LDA on r²SCAN+rVV10 geometries run on short-circuited TiN(111)/Pca2_1-Hf0.5Zr0.5O2(001)/TiN(111) heterostructure with each electrode terminated by its Ti plane, 8 cation planes thick, ordered alloy, rock-salt TiN strained to fit the film, abrupt single-domain model, polarization counted from cubic fluorite, with 1/2 O removed and 1/2 F added for each outermost cation at its top interface, at the bottom electrode (remark: the same calculation in r2SCAN+rVV10 missed its lab check; includes any change in the interface's bonding) finished: Φn(P away from electrode) − Φn(P toward electrode) = 0.41 eV